PBE run on Sn2Si5Ge7 (Imm2), Imm2 order with 48% unlike pairs (remark: doubtful: it includes the strain energy of another functional's geometry) finished: ΔE relative to the Imm2 ordered structure (29% unlike pairs) = -5.608 meV/atom